First-principles data

According to r2SCAN meta-GGA, Y3Sc4Ir4 in Immm has an electronic density of states N(EF) with SO coupling of 0.55 per eV per atom and a cohesive energy per atom with spin-orbit coupling (SOC) of 5.70 eV atom⁻¹. At the r2SCAN meta-GGA level, HfNbSn4 in I4/mcm shows an electronic density of states N(EF) with SO coupling of 0.59 per eV per atom. At the r2SCAN meta-GGA level, K3CeTa2O9 in P-3m1 shows an electronic density of states N(EF) with SO coupling of 0.35 per eV per atom. According to r2SCAN meta-GGA, MgTaPt6 in P4/mmm has an electronic density of states N(EF) with SO coupling of 0.49 per eV per atom and a cohesive energy per atom with spin-orbit coupling (SOC) of 5.75 eV atom⁻¹. At the r2SCAN meta-GGA level, WMo2PtN in P4/mmm shows an electronic density of states N(EF) with SO coupling of 0.69 per eV per atom. At the r2SCAN+rVV10 level, AgPtCl6 in C2/c shows an electronic density of states N(EF) with SO coupling of 0.22 per eV per atom. At the r2SCAN meta-GGA level, Zr6Bi2Te in Amm2 shows an electronic density of states N(EF) with SO coupling of 0.74 per eV per atom. At the r2SCAN+rVV10 level, Hg2CrF2 in P4/mbm shows an electronic density of states N(EF) with SO coupling of 0.11 per eV per atom.